Crystal & Space group & Theory & Remark & Energy per atom referenced to the I4/mcm structure [meV/atom] \\
\hline
cubic SrHfO3 & Pm-3m & LDA & doubtful: it includes the strain energy of another functional's geometry & 44.26 \\
TlAlH$_{4}$ & C2/c & WC & doubtful: it includes the strain energy of another functional's geometry & -21.50 \\
hexagonal YAlO3 & P63/mmc & LDA & doubtful: it includes the strain energy of another functional's geometry & 79.05 \\